Calculated properties

Task: estimate the HSE result for rhombohedral Mg2HgZn2S5 (R3m, rhombohedral).
Answer: D_calc 4.043 g/cm³, mean nearest-neighbour distance 2.407 Å, unit-cell edge length a 3.965 Å, lattice parameter c 48.90 Å and mean S-site bond distance (CN = 4) 2.436 Å

Q: What does HSE give for B3 ZnO (uniaxially strained by -2.4% along [001])?
A: The D_calc is 5.684 g/cm³, the mean nearest-neighbour distance is 1.977 Å, the shortest O–neighbor distance in the first coordination shell is 1.977 Å, the longest O bond length in the first coordination shell is 1.977 Å and the average lateral strain is 1.031 %.
Measurements on unstrained ZnO (zincite, P63mc) find a density of 5.68 g/cm³ (from specific gravity).

Q: What does r²SCAN give for cubic Ge6SiO8 (F-43m, cubic)?
A: The D_calc is 4.078 g/cm³, the mean nearest-neighbour distance is 1.820 Å, the unit-cell edge length a is 9.879 Å and the mean Ge-site bond distance (CN = 2) is 1.909 Å.

Task: estimate the r²SCAN result for hexagonal LuCuGe (P63/mmc, hexagonal).
Answer: D_calc 9.601 g/cm³, mean nearest-neighbour distance 2.595 Å, unit-cell edge length a 4.146 Å, lattice parameter c 7.232 Å and mean Ge-site bond distance (CN = 3) 2.393 Å

Q: What does r²SCAN give for tetragonal NiAu2Si (I4/mmm, tetragonal)?
A: The D_calc is 13.60 g/cm³, the mean nearest-neighbour distance is 2.738 Å, the unit-cell edge length a is 3.919 Å, the lattice parameter c is 7.648 Å and the mean Au-site bond distance (CN = 12) is 2.749 Å.

Q: What does GGA-PBEsol give for tetragonal MgZnO2 (P-4m2, tetragonal)?
A: The D_calc is 4.263 g/cm³, the mean nearest-neighbour distance is 1.971 Å, the Zn–neighbour distance averaged over the 4 closest atoms is 1.982 Å and the Mg–neighbour distance averaged over the 4 closest atoms is 1.967 Å.

Task: estimate the r²SCAN result for orthorhombic HfPdPtAu (F222, orthorhombic).
Answer: D_calc 16.96 g/cm³, mean nearest-neighbour distance 2.857 Å, Pd–neighbour distance averaged over the 12 closest atoms 2.862 Å and Pt–neighbour distance averaged over the 12 closest atoms 2.862 Å

Q: What does r²SCAN give for Y2Rh2Sb (Immm)?
A: The D_calc is 7.954 g/cm³, the mean nearest-neighbour distance is 2.766 Å, the unit-cell edge length a is 4.408 Å, the unit-cell edge length b is 5.794 Å, the lattice parameter c is 8.263 Å and the mean Y-site bond distance (CN = 15) is 3.310 Å.

Q: What does r²SCAN give for zincblende MgTe?
A: The D_calc is 3.742 g/cm³, the mean nearest-neighbour distance is 2.797 Å, the unit-cell edge length a is 6.460 Å and the shortest interatomic distance involving Mg is 2.797 Å.
In the lab, it shows a = 6.42 Å (zincblende). In the lab, MgTe (wurtzite, P63mc) shows a density of 3.86 g/cm³ (calculated (X-ray) density).

Task: estimate the HSE result for tetragonal Cd2BaP2 (I4/mmm, tetragonal).
Answer: D_calc 5.650 g/cm³, mean nearest-neighbour distance 2.860 Å, unit-cell edge length a 4.268 Å, lattice parameter c 13.68 Å and mean Cd-site bond distance (CN = 4) 2.700 Å

Task: estimate the HSE result for monoclinic BaSr2Pb3Se4S2 (C2, monoclinic).
Answer: D_calc 6.030 g/cm³, mean nearest-neighbour distance 3.035 Å, unit-cell edge length a 7.631 Å, unit-cell edge length b 13.21 Å, lattice parameter c 7.626 Å and conventional unit-cell parameter β 109.7 degrees

Task: estimate the r²SCAN result for tetragonal LaAg3Ga (I4mm, tetragonal).
Answer: D_calc 8.129 g/cm³, mean nearest-neighbour distance 2.746 Å, unit-cell edge length a 4.296 Å, lattice parameter c 11.78 Å and mean La-site bond distance (CN = 18) 3.566 Å

Q: What does GGA-PBEsol give for Zr4CdSiC2 (P-6m2)?
A: The D_calc is 6.538 g/cm³, the mean nearest-neighbour distance is 2.458 Å, the unit-cell edge length a is 3.294 Å, the lattice parameter c is 14.31 Å and the mean Cd-site bond distance (CN = 12) is 3.228 Å.

Q: What does r²SCAN give for tetragonal Ti2Hg (I4/mmm, tetragonal)?
A: The D_calc is 9.089 g/cm³, the mean nearest-neighbour distance is 2.851 Å, the unit-cell edge length a is 2.890 Å, the lattice parameter c is 12.96 Å and the mean Hg-site bond distance (CN = 12) is 2.995 Å.

Q: What does r²SCAN give for tetragonal MgAl2GeN4 (I-42m, tetragonal)?
A: The D_calc is 3.895 g/cm³, the mean nearest-neighbour distance is 1.900 Å, the unit-cell edge length a is 4.498 Å, the lattice parameter c is 8.719 Å and the mean Mg-site bond distance (CN = 4) is 2.053 Å.

Q: What does r²SCAN give for In2GaAl2N5 (I-4m2)?
A: The D_calc is 5.621 g/cm³, the mean nearest-neighbour distance is 1.974 Å, the unit-cell edge length a is 3.273 Å, the lattice parameter c is 23.34 Å and the mean N-site bond distance (CN = 4) is 2.015 Å.

Task: estimate the HSE result for Li2BaO2 (P-3m1).
Answer: D_calc 4.434 g/cm³, mean nearest-neighbour distance 2.033 Å, unit-cell edge length a 3.669 Å, lattice parameter c 5.885 Å and mean Li-site bond distance (CN = 4) 2.149 Å

Q: What does r²SCAN give for orthorhombic Sc2TiN3 (Immm, orthorhombic)?
A: The D_calc is 4.683 g/cm³, the mean nearest-neighbour distance is 2.171 Å, the unit-cell edge length a is 3.100 Å, the unit-cell edge length b is 4.401 Å, the lattice parameter c is 9.346 Å and the mean Ti-site bond distance (CN = 6) is 2.163 Å.

Q: What does r²SCAN give for Cs2NaCdF6 (Fm-3m) (+1.2% biaxial strain in the (001) plane)?
A: The D_calc is 4.755 g/cm³, the mean nearest-neighbour distance is 2.365 Å, the shortest Cs–neighbor distance in the first coordination shell is 3.159 Å, the longest Cs bond length in the first coordination shell is 3.191 Å and the strain perpendicular to the (001) plane is -0.889 %.

Task: estimate the r²SCAN result for SnPb3Ge4 (P3m1).
Answer: D_calc 6.909 g/cm³, mean nearest-neighbour distance 2.639 Å, unit-cell edge length a 4.390 Å, lattice parameter c 14.85 Å and mean Pb-site bond distance (CN = 4) 2.848 Å

Task: estimate the r2SCAN+D3(BJ) result for trigonal Y3BiSe4F4 (P3m1, trigonal).
Answer: D_calc 6.290 g/cm³, mean nearest-neighbour distance 2.457 Å, unit-cell edge length a 8.002 Å, lattice parameter c 4.131 Å, Bi–neighbour distance averaged over the 3 closest atoms 2.568 Å and Y–neighbour distance averaged over the 3 closest atoms 2.269 Å

Task: estimate the r²SCAN result for pyrite-type SiO2 (Pa-3, cubic).
Answer: D_calc 4.545 g/cm³, mean nearest-neighbour distance 1.816 Å, unit-cell edge length a 4.445 Å and mean Si-site bond distance (CN = 6) 1.816 Å
As measured, SiO2 (amorphous, fused quartz fiber) has a density of 2.2 g/cm³.

Task: estimate the r²SCAN result for tetragonal Ba2CuAl7 (P-4m2, tetragonal).
Answer: D_calc 3.810 g/cm³, mean nearest-neighbour distance 2.833 Å, unit-cell edge length a 4.523 Å, lattice parameter c 11.23 Å and mean Cu-site bond distance (CN = 4) 2.627 Å

Task: estimate the r²SCAN result for tetragonal NbMoCo6 (P4/mmm, tetragonal).
Answer: D_calc 9.519 g/cm³, mean nearest-neighbour distance 2.526 Å, unit-cell edge length a 3.634 Å, lattice parameter c 7.164 Å and mean Co-site bond distance (CN = 12) 2.558 Å

Q: What does r²SCAN give for hexagonal LaN (P63/mmc, hexagonal)?
A: The D_calc is 6.901 g/cm³, the mean nearest-neighbour distance is 2.642 Å, the unit-cell edge length a is 3.653 Å, the lattice parameter c is 6.366 Å and the shortest interatomic distance involving La is 2.642 Å.
When LaN (cubic, Fm-3m) is measured, the density is 6.9 g/cm³ (theoretical).

Task: estimate the r²SCAN result for TaVPd2Al2 (P-4m2).
Answer: D_calc 7.940 g/cm³, mean nearest-neighbour distance 2.561 Å, unit-cell edge length a 4.196 Å, lattice parameter c 5.923 Å and mean Pd-site bond distance (CN = 8) 2.568 Å

Task: estimate the GGA-PBEsol result for CsAgPdO2 (C2/m).
Answer: D_calc 7.384 g/cm³, mean nearest-neighbour distance 2.241 Å, unit-cell edge length a 9.102 Å, unit-cell edge length b 6.171 Å, lattice parameter c 6.099 Å and conventional unit-cell parameter β 95.32 degrees

Q: What does r²SCAN give for trigonal Li2GaO2F (P-3m1, trigonal)?
A: The D_calc is 4.346 g/cm³, the mean nearest-neighbour distance is 2.006 Å, the unit-cell edge length a is 2.898 Å, the lattice parameter c is 7.070 Å and the mean Ga-site bond distance (CN = 6) is 1.995 Å.

Task: estimate the GGA-PBEsol result for monoclinic Fe2Bi2O7 (C2/m, monoclinic).
Answer: D_calc 6.251 g/cm³, unit-cell edge length a 8.445 Å, unit-cell edge length b 7.464 Å, lattice parameter c 5.656 Å, conventional unit-cell parameter β 107.0 degrees and mean Bi-site bond distance (CN = 4) 2.294 Å

Task: estimate the r²SCAN result for tetragonal AuB (P4/nmm, tetragonal).
Answer: D_calc 13.90 g/cm³, mean nearest-neighbour distance 2.217 Å, unit-cell edge length a 3.088 Å, lattice parameter c 5.206 Å and mean Au-site bond distance (CN = 4) 2.251 Å

Q: What does r²SCAN give for Ba6HfO8 (Fm-3m)?
A: The D_calc is 6.041 g/cm³, the mean nearest-neighbour distance is 2.430 Å, the unit-cell edge length a is 10.75 Å and the mean Hf-site bond distance (CN = 6) is 2.136 Å.

Q: What does r²SCAN give for orthorhombic MoPd2 (Immm, orthorhombic)?
A: The D_calc is 11.51 g/cm³, the mean nearest-neighbour distance is 2.727 Å, the unit-cell edge length a is 2.743 Å, the unit-cell edge length b is 3.956 Å, the lattice parameter c is 8.215 Å and the mean Mo-site bond distance (CN = 12) is 2.758 Å.